Task: estimate the r2SCAN meta-GGA result for Rb2CdZnBi2 (P-6m2) (constrained to the Rb2CdZnSb2 lattice).
Answer: mean distance to the nearest neighbour 3.103 Å and mean distance from the Bi site to its 3 nearest neighbours 2.724 Å